compound; symmetry; system; functional; remark; result
CrS2; I-42d; -; LDA; -; "cell length a 4.914 Å; cell length c 9.503 Å; ρ_calc 3.360 g cm⁻³; mean nearest-neighbour distance 2.130 Å; shortest interatomic distance d_min 2.130 Å"
HgCd2STe2; Imm2; -; Stillinger-Weber (force field); -; "G_H 21.04 GPa; VRH Young's modulus 55.09 GPa; Poisson's ratio (Voigt–Reuss–Hill average) 0.309; longitudinal wave velocity of the polycrystalline aggregate 3.442 km/s; aggregate shear-wave velocity V_S 1.810 km/s; Debye temperature from elastic constants 192.4 K"
TiS2; P-3m1; -; WC; doubtful; D(E) averaged from about 0.2 eV below to about 0.2 eV above E_F 0.193 states/eV per atom
Si3C; Pmn21; B-for-C substitution, on 1 of 8 sublattice sites; PBEsol; -; D(E) averaged from about 0.4 eV below to about 0.4 eV above E_F 0.138 states/eV per atom
Al2NiRh(110) surface; P4/mmm; 6.3 Å thick film; revPBE; -; work function φ 4.52 eV
ordered Ge0.625Si0.375; P3m1; neutral missing Si atom (site 3 of 3), cell size N_atoms = 32; PBEsol; -; theoretical HOMO-LUMO gap 0.000 eV
lautite (CuAsS); -; (001) slab, 10.7 Å thick film; LDA; -; D(E) averaged from about 0.2 eV below to about 0.2 eV above E_F 0.427 states/eV per atom
cubic SrF2(110) surface; Fm-3m; 8.2 Å thick film; PBEsol; -; electron affinity (EA) 0.97 eV